Simulation summary

[LAK on r2SCAN geometries] glassy InGaZnO4, Zn atom (bonded to 4 O; to 5 O without the defect; 2.34 Å from the defect) at interstitial H (charge +1; as a hydroxyl; nearest metals Zn at 2.3 Å, Zn at 2.3 Å, Zn at 2.6 Å, Zn at 2.6 Å and In at 2.8 Å) (remark: such values missed their lab check; a learned potential made the glass): quadrupole coupling C_Q of ⁶⁷Zn = 19.7 MHz